Task: estimate the r²SCAN result for Pt2In (P63/mmc).
Answer: ρ 16.53 g/cm³, mean nearest-neighbor separation 2.694 angstrom, a-axis lattice constant 4.548 angstrom, cell parameter along the c axis 5.664 angstrom and In-site bond length averaged over the 11 nearest neighbours 2.858 angstrom

Q: What does r²SCAN give for InAl<sub>4</sub>N<sub>2</sub>As<sub>3</sub> (No. 119)?
A: The ρ is 4.464 g/cm³, the mean nearest-neighbor separation is 2.192 angstrom, the a-axis lattice constant is 3.709 angstrom, the cell parameter along the c axis is 25.71 angstrom and the N-site bond length averaged over the 4 nearest neighbours is 2.038 angstrom.

Task: estimate the rev-vdW-DF2 result for PbSnTe<sub>2</sub> (No. 2) (P-1 order).
Answer: ρ 7.329 g/cm³, mean nearest-neighbor separation 2.990 angstrom, a-axis lattice constant 8.118 angstrom, unit-cell edge length b 8.124 angstrom and cell parameter along the c axis 9.045 angstrom

Task: estimate the r²SCAN result for ZrV<sub>3</sub>O<sub>8</sub> (No. 8).
Answer: ρ 4.214 g/cm³, mean nearest-neighbor separation 1.847 angstrom, a-axis lattice constant 12.50 angstrom, unit-cell edge length b 3.778 angstrom, cell parameter along the c axis 6.522 angstrom and β (conventional cell) 107.8 °